DFT results

1. Ag2MgGeS4 (I-4): AMSET without the carriers' screening of phonons (r2SCAN's bands fitted to HSE06's, with spin-orbit coupling) polar optical phonon (POP) fraction of intrinsic electron scattering at 600 K 89 %, ratio of the maximum n-type power factor along the best axis to the worst-axis power factor at the same carrier concentration (AMSET, 600 K) 1.0, maximum n-type power factor along the best axis at 600 K (AMSET) 4.1 μW/(cm K²), electrical conductivity at an electron concentration of 10¹⁹ cm⁻³ and 600 K (AMSET) 83 S/cm, electron drift mobility μ computed using AMSET at a carrier density of 10¹⁹ cm⁻³ and 600 K 52 cm²/Vs
2. LaHfSbO6 (P312): AMSET without the carriers' screening of phonons (r2SCAN's bands fitted to HSE06's, with spin-orbit coupling) polar optical phonon (POP) fraction of intrinsic electron scattering at 600 K 99 %, ratio of the maximum n-type power factor along the best axis to the worst-axis power factor at the same carrier concentration (AMSET, 600 K) 1.3, maximum n-type power factor along the best axis at 600 K (AMSET) 1.5 μW/(cm K²), electrical conductivity at an electron concentration of 10¹⁹ cm⁻³ and 600 K (AMSET) 12 S/cm, electron drift mobility μ computed using AMSET at a carrier density of 10¹⁹ cm⁻³ and 600 K 7 cm²/Vs